First-principles data

When antipolar orthorhombic Pbca ZrO<sub>2</sub> with a lanthanum cation fraction of 6.25% and a compensating oxygen-vacancy concentration of 1.56% of O sites (Zr<sub>30</sub>La<sub>2</sub>O<sub>63</sub> SQS supercell, one configuration, matched to the polar phase's (111) plane at -2% biaxial strain, own lowest-energy orientation) is calculated with HSE06 on r2SCAN+rVV10 geometries (remark: not checked against measurements), the energy of the highest filled state with respect to the polar Pca2_1 film's, with the anions as the alignment reference is -0.01 eV and the ΔE<sub>C</sub> relative to the polar Pca21 film (aligned at the anions) is -0.22 eV.
We ran HSE06 on r2SCAN+rVV10 geometries on the tetragonal (P42/nmc) phase of HfO<sub>2</sub> doped with Al on 12.5% of cation sites, with 3.12% of the O sites vacant for charge compensation (Hf<sub>28</sub>Al<sub>4</sub>O<sub>62</sub> SQS supercell, one configuration, matched to the polar phase's (001) plane at 0% biaxial strain, own lowest-energy orientation) (remark: not checked against measurements; a more distorted form of the stress-free polar phase is lower; the tetragonal cell is distorted, and is tetragonal only on average) and found that its energy of the highest filled state with respect to the polar Pca2_1 film's, with the anions as the alignment reference is -0.03 eV and its ΔE<sub>C</sub> relative to the polar Pca21 film (aligned at the anions) is 0.39 eV.
When antipolar orthorhombic (Pbca) HfO2 with Ce on 12.5% of the cation sites (clamped to the polar phase's (001) plane at 0% biaxial strain, in its own lowest orientation, one quasi-random Hf28Ce4O64 cell) is calculated with HSE06 on r2SCAN+rVV10 geometries (remark: not checked against measurements), the energy of the highest filled state with respect to the polar Pca2_1 film's, with the anions as the alignment reference is -0.10 eV and the ΔE<sub>C</sub> relative to the polar Pca21 film (aligned at the anions) is -0.03 eV.
When Sc-substituted polar orthorhombic HfO<sub>2</sub> with Sc on 6.25% of cation sites and 1.56% of the O sites vacant to compensate it (Hf<sub>30</sub>Sc<sub>2</sub>O<sub>63</sub> SQS supercell, one configuration, matched to the polar phase's (111) plane at -1% biaxial strain, own lowest-energy orientation) is calculated with HSE06 on r2SCAN+rVV10 geometries (remark: not checked against measurements), the energy of the highest filled state with respect to the polar Pca2_1 film's, with the anions as the alignment reference is 0.00 eV and the ΔE<sub>C</sub> relative to the polar Pca21 film (aligned at the anions) is 0.01 eV.
When Ti-doped orthorhombic Pbcn HfO<sub>2</sub> with 6.25% of cation sites doped (Hf<sub>30</sub>Ti<sub>2</sub>O<sub>64</sub> SQS supercell, one configuration, matched to the polar phase's (001) plane at +2% biaxial strain, own lowest-energy orientation) is calculated with HSE06 on r2SCAN+rVV10 geometries (remark: not checked against measurements), the energy of the highest filled state with respect to the polar Pca2_1 film's, with the anions as the alignment reference is -0.08 eV and the ΔE<sub>C</sub> relative to the polar Pca21 film (aligned at the anions) is -0.05 eV.
We ran HSE06 on r2SCAN+rVV10 geometries on Sr-substituted polar orthorhombic Hf<sub>0.5</sub>Zr<sub>0.5</sub>O<sub>2</sub> with Sr on 3.12% of cation sites and 1.56% of the O sites vacant to compensate it (Zr<sub>16</sub>Hf<sub>15</sub>SrO<sub>63</sub> SQS supercell, one configuration, matched to the polar phase's (001) plane at -3% biaxial strain, own lowest-energy orientation) (remark: not checked against measurements) and found that its energy of the highest filled state with respect to the polar Pca2_1 film's, with the anions as the alignment reference is -0.09 eV and its ΔE<sub>C</sub> relative to the polar Pca21 film (aligned at the anions) is -0.13 eV.
When polar orthorhombic (Pca21) ZrO<sub>2</sub> (epitaxially strained to the (101) plane of the polar phase at -2% biaxial strain, in its own lowest-energy orientation) is calculated with HSE06 on r2SCAN+rVV10 geometries (remark: not checked against measurements), the energy of the highest filled state with respect to the polar Pca2_1 film's, with the anions as the alignment reference is 0.00 eV and the ΔE<sub>C</sub> relative to the polar Pca21 film (aligned at the anions) is 0.00 eV.
We ran HSE06 on r2SCAN+rVV10 geometries on antipolar orthorhombic (Pbca) ZrO2 with Nd on 6.25% of the cation sites and compensating vacancies on 1.56% of the O sites (clamped to the polar phase's (001) plane at -2% biaxial strain, in its own lowest orientation, one quasi-random Zr30Nd2O63 cell) (remark: not checked against measurements; 4f levels left out) and found that its energy of the highest filled state with respect to the polar Pca2_1 film's, with the anions as the alignment reference is -0.12 eV and its ΔE<sub>C</sub> relative to the polar Pca21 film (aligned at the anions) is -0.02 eV.
When antipolar orthorhombic Pbca HfO<sub>2</sub> with a barium cation fraction of 6.25% and a compensating oxygen-vacancy concentration of 3.12% of O sites (Hf<sub>30</sub>Ba<sub>2</sub>O<sub>62</sub> SQS supercell, one configuration, matched to the polar phase's (001) plane at +2% biaxial strain, own lowest-energy orientation) is calculated with HSE06 on r2SCAN+rVV10 geometries (remark: not checked against measurements), the energy of the highest filled state with respect to the polar Pca2_1 film's, with the anions as the alignment reference is -0.11 eV and the ΔE<sub>C</sub> relative to the polar Pca21 film (aligned at the anions) is 0.29 eV.
We ran HSE06 on r2SCAN+rVV10 geometries on the tetragonal (P42/nmc) phase of Hf<sub>0.5</sub>Zr<sub>0.5</sub>O<sub>2</sub> doped with Ca on 6.25% of cation sites, with 3.12% of the O sites vacant for charge compensation (Hf<sub>15</sub>Zr<sub>15</sub>Ca<sub>2</sub>O<sub>62</sub> SQS supercell, one configuration, matched to the polar phase's (111) plane at +2% biaxial strain, own lowest-energy orientation) (remark: not checked against measurements; the tetragonal cell is distorted, and is tetragonal only on average) and found that its energy of the highest filled state with respect to the polar Pca2_1 film's, with the anions as the alignment reference is 0.04 eV and its ΔE<sub>C</sub> relative to the polar Pca21 film (aligned at the anions) is 0.37 eV.